r²SCAN, from the Fermi surface run on Hf4Os5Al [P4/mmm] finished: average plasma frequency ωp = 4.30 eV
r²SCAN, from the Fermi surface run on CuAsTe [Pnma] finished: average plasma frequency ωp = 1.77 eV
r²SCAN, from the Fermi surface run on MoCu4Si3 [No. 123] finished: average plasma frequency ωp = 4.74 eV
r²SCAN+rVV10, from the Fermi surface run on Ni6SbTe2 [No. 107] finished: average plasma frequency ωp = 3.72 eV
r²SCAN, from the Fermi surface run on Hf2B3 [No. 63] finished: average plasma frequency ωp = 4.30 eV
r²SCAN+rVV10, from the Fermi surface run on Ni4GaGe3 [No. 26] finished: average plasma frequency ωp = 4.50 eV
r²SCAN, from the Fermi surface run on MgZrSb [No. 139] finished: average plasma frequency ωp = 4.39 eV
r²SCAN, from the Fermi surface run on SbTe [No. 164] finished: average plasma frequency ωp = 0.46 eV
r²SCAN, from the Fermi surface run on HfNiAu [No. 187] finished: average plasma frequency ωp = 5.34 eV
r²SCAN+rVV10, from the Fermi surface run on SrRh4Sb2 [No. 140] finished: average plasma frequency ωp = 2.29 eV
r²SCAN+rVV10, from the Fermi surface run on HgSbAs [No. 160] finished: average plasma frequency ωp = 2.54 eV
r²SCAN, from the Fermi surface run on Ni2ZnAl [Fm-3m] finished: average plasma frequency ωp = 7.16 eV
r²SCAN, from the Fermi surface run on ScNi4P3 [No. 123] finished: average plasma frequency ωp = 4.89 eV
r²SCAN+rVV10, from the Fermi surface run on BaBi2 [No. 63] finished: average plasma frequency ωp = 3.85 eV
r²SCAN, from the Fermi surface run on Ti4PbC3 [No. 194] finished: average plasma frequency ωp = 3.41 eV
r²SCAN, from the Fermi surface run on Ti2ON [No. 166] finished: average plasma frequency ωp = 6.02 eV